Calculations on a pair made of a Si-on-N antisite defect and the H interstitial (Si_N–Hᵢ) in β-N₄Si₃ (charge -1, spin 1/2, on the N site with 3 Si at a mean 1.74 Å, about C1 symmetry, nucleus: N with 3 Si at 1.71 to 1.77 Å, 3.26 Å from the atom with the most spin) with r2SCAN on HSE06 geometries (remark: this charge is never the stable one; in a test radical the isotropic part was over 25% off the all-electron value) yield an isotropic hyperfine parameter A_iso of ¹⁴N of 15.4 MHz and a ¹⁴N anisotropic hyperfine constant b (A∥ = a + 2b) of 1.27 MHz.

With HSE06, we obtain for a N vacancy defect (Vac_N) in wurtzite AlN (charge 0, spin 1/2, about Cs symmetry, nucleus: N with 4 Al at 1.88 to 1.89 Å, 3.74 Å from the atom with the most spin, mean of 2 alike) an isotropic hyperfine parameter A_iso of ¹⁴N of 13.2 MHz, a ¹⁴N anisotropic hyperfine constant b (A∥ = a + 2b) of 1.54 MHz, an e²Qq/h (¹⁴N) of -0.16 MHz, an EFG asymmetry parameter η of 0.87, a N↑ − N↓ in the atom's Voronoi cell of 0.033 electrons and a s-orbital spin population in the atom's PAW sphere of 0.004 electrons.